DFT results

| crystal | symmetry | system | theory | remark | result |
|---|---|---|---|---|---|
| K2NiF4-type O₄Sr₂Zr | - | at 12 GPa | rVV10 | doubtful | harmonic average of the effective mass of holes over crystal directions 1.276 m_0 |
| Cd₃Se₄Zn | P4̄3m | - | mBJ | - | harmonic average of the effective mass of holes over crystal directions 0.414 m_0 |
| CaO₆PbTi₂ | P4mm | -0.75% uniaxial strain along [110] | DFT-PBE | - | harmonic average of the effective mass of holes over crystal directions 0.538 m_0; strain energy per atom 0.287 meV atom⁻¹; tension-positive uniaxial stress -0.931 GPa |
| CuN₂RbTi | P4̄m2 | +3% uniaxial strain along [100], other dimensions held | DFT-PBE | - | harmonic average of the effective mass of holes over crystal directions 1.215 m_0 |
| GeZn2O3 | P63mc | - | DFT (r2SCAN) | - | harmonic average of the effective mass of holes over crystal directions 0.793 m_0 |
| O₂SSc₂ | P6₃/mmc | - | DFT-PBEsol | - | harmonic average of the effective mass of holes over crystal directions 0.876 m_0 |
| AlInO₃ | C2/m | - | DFT-PBE | doubtful | harmonic average of the effective mass of holes over crystal directions 0.838 m_0 |
| AgRbS | P4/nmm | - | RPBE | doubtful | harmonic average of the effective mass of holes over crystal directions 1.077 m_0 |
| α-GaHO₂ | Pnma | +0.75% uniaxial strain along [010] | DFT-PBEsol | - | harmonic average of the effective mass of holes over crystal directions 2.650 m_0; strain energy per atom 0.315 meV atom⁻¹; tension-positive uniaxial stress 1.948 GPa |
| Ge₆Si₅Sn | Pm | +1.6% uniaxial strain along [100], other dimensions held | DFT (r2SCAN) | - | harmonic average of the effective mass of holes over crystal directions 0.135 m_0; strain energy per atom 2.722 meV atom⁻¹; tension-positive uniaxial stress 2.510 GPa |
| AlGaInP₃ | Cm | - | DFT-PBE | - | harmonic average of the effective mass of holes over crystal directions 0.282 m_0 |
| Ga4AlAs5 | I-4 | -2.4% biaxial strain in the (001) plane, other dimensions held | DFT-PBEsol | - | harmonic average of the effective mass of holes over crystal directions 0.132 m_0; avg. in-plane stress (+ = tension) -4.333 GPa |
| GaN₅Sr₆ | P6₃/mcm | - | optB88-vdW | - | harmonic average of the effective mass of holes over crystal directions 2.070 m_0 |
| AlInSb₂ | P4̄m2 | +0.8% uniaxial strain along [001] | DFT (r2SCAN) | - | harmonic average of the effective mass of holes over crystal directions 0.121 m_0; strain energy per atom 0.317 meV atom⁻¹; tension-positive uniaxial stress 0.401 GPa |
| double perovskite AgCs₂F₆In | Fm3̄m | - | DFT (r2SCAN) | doubtful | harmonic average of the effective mass of holes over crystal directions 2.086 m_0 |
| Sn3GeSi2N8 | C2 | +0.8% uniaxial strain along [010] | WC | - | harmonic average of the effective mass of holes over crystal directions 1.502 m_0 |
| GaInS₂ | P6̄m2 | +2% biaxial strain in the (0001) plane | PBE+D3(BJ) | - | harmonic average of the effective mass of holes over crystal directions 0.278 m_0; strain energy per atom 5.719 meV atom⁻¹; avg. in-plane stress (+ = tension) 2.009 GPa |
| Al5P4As | Imm2 | -2% uniaxial strain along [100] | DFT (r2SCAN) | - | harmonic average of the effective mass of holes over crystal directions 0.428 m_0; strain energy per atom 3.681 meV atom⁻¹; tension-positive uniaxial stress -2.765 GPa |
| GeO₄Zr | P4̄m2 | - | DFT-PBE | doubtful | harmonic average of the effective mass of holes over crystal directions 1.547 m_0 |
| CdSiTe₄Zn | Aem2 | - | GLLB-SC | - | harmonic average of the effective mass of holes over crystal directions 0.337 m_0 |
| Cl₄MgZn | P4̄m2 | +2% uniaxial strain along [110] | LAK | - | harmonic average of the effective mass of holes over crystal directions 1.796 m_0 |
| CrO₃ | Ama2 | -1.2% biaxial strain in the (001) plane | r2SCAN+rVV10 | doubtful | harmonic average of the effective mass of holes over crystal directions 2.295 m_0 |
| Al₂NP | P6̄m2 | - | DFT (LDA) | - | harmonic average of the effective mass of holes over crystal directions 1.165 m_0 |
| MgZnO2 | Cm | - | DFT (r2SCAN) | doubtful | harmonic average of the effective mass of holes over crystal directions 1.166 m_0 |
| defect chalcopyrite CdGa₂Se₄ | I4̄ | +0.75% biaxial strain in the (110) plane | DFT-PBE | - | harmonic average of the effective mass of holes over crystal directions 0.331 m_0; strain energy per atom 0.477 meV atom⁻¹; avg. in-plane stress (+ = tension) 0.495 GPa |
| AlGaIn₂O₆ | R3 | - | DFT (r2SCAN) | - | harmonic average of the effective mass of holes over crystal directions 1.901 m_0 |
| HfN₈Si₅ | I4̄ | - | DFT (LDA) | doubtful | harmonic average of the effective mass of holes over crystal directions 2.149 m_0 |
| CrMoO₆ | - | two-dimensional crystal, +0.5% biaxial strain in its plane | rSCAN | - | harmonic average of the effective mass of holes over crystal directions 1.222 m_0 |
| K3TaO8 | I-42m | +1.6% biaxial strain in the (001) plane, other dimensions held | DFT-PBEsol | doubtful | harmonic average of the effective mass of holes over crystal directions 3.882 m_0 |
| Ag₂BiO₃ | Pc | - | DFT (r2SCAN) | - | harmonic average of the effective mass of holes over crystal directions 1.211 m_0 |
| MgCdZnO3 | Cm | - | DFT-PBEsol | - | harmonic average of the effective mass of holes over crystal directions 0.511 m_0 |
| O₃SrTi | P6₃/mmc | +2.4% biaxial strain in the (0001) plane | DFT-PBEsol | doubtful | harmonic average of the effective mass of holes over crystal directions 1.397 m_0 |